Computed values

We ran TASK on arsenic on the gallium site near the Al₂O₃/arsenic-terminated In₀.₅Ga₀.₅As(001) interface (5.4 Å toward the In₀.₅Ga₀.₅As interior from interface 2, at the lower, As-terminated (001) face of In₀.₅Ga₀.₅As against Al₂O₃, 4 As neighbour shell) (remark: one site in one model; shallow levels aren't counted) and found that its stable charge with the Fermi level at the VBM of In0.5Ga0.5As is 1 e and its stable charge with the Fermi level at the CBM of In0.5Ga0.5As is 0.00 e.